{"compound": "Ru4Si3(001) [Pnma] covered by Sc2C(01-11) [P-3m1]", "method": "r²SCAN+rVV10", "work of separation [J/m²]": 3.10, "shortest distance across [Å]": 1.98, "contact potential [eV]": -1.41}
{"compound": "La2Zr2O7", "space_group": "Fd-3m", "system": "(111) surface", "method": "DFT (r2SCAN)", "remark": "may be polar", "surface energy [J/m2]": 1.49}
{"compound": "Gd3BiO3(100) [C2/m]/IrP3(110) [Im-3] heterojunction", "method": "r²SCAN+rVV10 with HSE06 band edges", "remark": "4f levels left out", "valence offset (film less substrate) [eV]": 0.388, "conduction offset (film less substrate) [eV]": 0.313}
{"compound": "SrNbO3(010) [Pnma] covered by NbPd3(001) [I4/mmm]", "method": "r²SCAN+rVV10", "work of separation [J/m²]": 3.32, "shortest distance across [Å]": 2.16, "contact potential [eV]": 2.76}
{"compound": "wurtzite-derived Zn2PN3", "system": "(100) surface", "method": "band alignment in G0W0 (on r²SCAN's bands)", "electron affinity by G0W0 [eV]": 2.08}
{"compound": "R-3m RbDyS2(10-14) on P63/mmc WSe2(0001)", "method": "r²SCAN+rVV10 with HSE06 band edges", "remark": "4f levels left out", "valence offset (film less substrate) [eV]": -0.145, "conduction offset (film less substrate) [eV]": 1.58}
{"compound": "Im-3m Nb(111) on P-3m1 La2O3(0001)", "method": "r²SCAN+rVV10 with HSE06 band edges", "remark": "this method failed a lab check: a barrier's change between two metals on one substrate", "electron barrier [eV]": 1.29, "hole barrier [eV]": 3.98}
{"compound": "InGaSb2(100) [P-4m2] [zincblende (110)] covered by SnO(001) [P4/nmm]", "method": "r²SCAN+rVV10", "work of separation [J/m²]": 0.233, "shortest distance across [Å]": 3.74, "interface dipole [eV]": -0.0104}
{"compound": "CdSe(110) [F-43m]/CaF2(110) [Fm-3m] heterojunction", "method": "r²SCAN+rVV10 with HSE06 band edges", "valence offset (film less substrate) [eV]": 3.63, "conduction offset (film less substrate) [eV]": -4.47}
{"compound": "amorphous HfO2/Ni3Hf interface", "method": "r²SCAN with HSE06 band edges", "remark": "a learned potential made the glass; doubtful", "hole barrier [eV]": 3.94}
{"compound": "P-4m2 AlInAs2(001) [zincblende (100)] on I4/mmm Ba2ZnN2(001)", "method": "r²SCAN+rVV10", "work of separation [J/m²]": 1.29, "shortest distance across [Å]": 2.14, "interface dipole [eV]": 3.09}
{"compound": "P63/mmc TaS2(0001) on P312 SrGeTeO6(0001)", "method": "r²SCAN+rVV10", "remark": "this method failed a lab check: work of separation", "work of separation [J/m²]": 0.397}
{"compound": "X1 oxyorthosilicate-type La2SiO5(−101) with an Ag(111) overlayer", "method": "r²SCAN+rVV10", "remark": "this method failed a lab check: a work of adhesion's change between two substrates", "work of separation [J/m²]": 0.710, "work of adhesion (at most twice the metal's surface energy) [J/m²]": 0.713, "contact angle [degrees]": 115}
{"compound": "YIn(BO3)2", "space_group": "#148", "method": "G0W0 with the Bethe-Salpeter equation (from r²SCAN)", "energy of the lowest direct exciton by G0W0 and the Bethe-Salpeter equation [eV]": 6.62, "calculated binding energy of the exciton that the optical gap counts [eV]": 0.61}
{"compound": "Fm-3m MgO(100) on Pna21 LiB3O5(100)", "method": "r²SCAN+rVV10", "work of separation [J/m²]": 0.667, "shortest distance across [Å]": 1.47, "interface dipole [eV]": -0.852}
{"compound": "junction between GaSb and AlSb, (110) orientation, at the in-plane lattice constant of InAs0.8125P0.1875", "method": "HSE06 + SOC", "electron barrier from the first layer into the second [eV]": 0.151, "hole barrier from the first layer into the second [eV]": 0.420, "calculated first layer's gap [eV]": 0.662, "calculated second layer's gap [eV]": 1.23, "measured": "the interface of GaSb with AlSb: conduction band offset 0.5 eV (in size, superlattice, photoemission), valence band offset 0.4 eV (GaSb's edge is the higher, superlattice)"}
{"compound": "LaOF(100) [P4/nmm] covered by AgAlSe2(101) [I-42d]", "method": "r²SCAN+rVV10", "work of separation [J/m²]": 0.907, "shortest distance across [Å]": 1.73, "interface dipole [eV]": 1.86}
{"compound": "bilayer with SnSe on top of HfS3", "method": "HSE06 with r²SCAN's spin-orbit shift", "remark": "unreliable, as it has next to no gap", "calculated lower sheet's gap [eV]": 1.94, "calculated upper sheet's gap [eV]": 1.51}
{"compound": "I4/mcm TiSb2(110) on Fm-3m LiH(100)", "method": "r²SCAN+rVV10 with HSE06 band edges", "remark": "this method failed a lab check: a barrier's change between two metals on one substrate", "electron barrier [eV]": 2.95, "hole barrier [eV]": 1.01}
{"compound": "Ga2GeTe", "space_group": "#122", "method": "DFT (r2SCAN)", "volume [Å³/atom]": 26.5}
{"compound": "P63/mmc Hf(10-10) on P63/mmc NiAs(10-11)", "method": "r²SCAN+rVV10", "work of separation [J/m²]": 4.15, "shortest distance across [Å]": 2.39, "contact potential [eV]": -0.690}
{"compound": "Pt5Se4(001) [P21/c] covered by FePd(100) [P4/mmm]", "method": "r²SCAN+rVV10", "work of separation [J/m²]": 2.25, "shortest distance across [Å]": 2.66, "contact potential [eV]": -1.32}
{"compound": "I4/mmm Sr2TiO4(001) on R-3 Ba2BiSbO6(01-12)", "method": "r²SCAN+rVV10", "shortest distance across [Å]": 2.46}
{"compound": "Fm-3m BaO(100) on P-3m1 CaCd2Sb2(0001)", "method": "r²SCAN+rVV10 with HSE06 band edges", "valence offset (film less substrate) [eV]": -2.51, "conduction offset (film less substrate) [eV]": 0.137}
{"compound": "Cu(111) [Fm-3m] covered by PdGe(101) [Pnma], lattice match 4", "method": "r²SCAN+rVV10", "work of separation [J/m²]": 2.83, "shortest distance across [Å]": 2.28, "contact potential [eV]": -0.0691}
{"compound": "bilayer with GaSe on top of WSi2N4", "method": "r²SCAN+rVV10 with HSE06 band edges", "remark": "this method failed a lab check: barrier for holes", "hole barrier from the lower sheet into the upper [eV]": 0.623}
{"compound": "GaGeO3", "space_group": "#14", "system": "carriers: electrons", "method": "HSE06 with spin-orbit coupling where it matters, at 300 K", "density-of-states mass of the electrons in HSE06 [mₑ]": 2.60}
{"compound": "MgCN2(01-12) [R-3m] covered by Mo3Si(100) [Pm-3n]", "method": "r²SCAN+rVV10", "remark": "this method failed a lab check: work of separation", "work of separation [J/m²]": 1.17}
{"compound": "Sr2Ta2O7(010) [Cmcm]/InGaAs2(100) [P-4m2] [zincblende (110)] heterojunction", "method": "r²SCAN+rVV10 with HSE06 band edges", "valence offset (film less substrate) [eV]": -3.93, "conduction offset (film less substrate) [eV]": -0.130}
{"compound": "Cu2CdSnTe4(101) [I-42m] covered by TaSb2(20-1) [C2/m]", "method": "r²SCAN+rVV10", "shortest distance across [Å]": 2.85, "interface dipole [eV]": 0.191}
{"compound": "LiBr(110) [Fm-3m] covered by ZnSe(110) [F-43m], lattice match 3", "method": "r²SCAN+rVV10", "work of separation [J/m²]": 0.668, "shortest distance across [Å]": 2.57, "interface dipole [eV]": 0.633}
{"compound": "bilayer with InOBr on top of MoO3", "method": "HSE06 with r²SCAN's spin-orbit shift", "calculated lower sheet's gap [eV]": 3.04, "calculated upper sheet's gap [eV]": 3.65}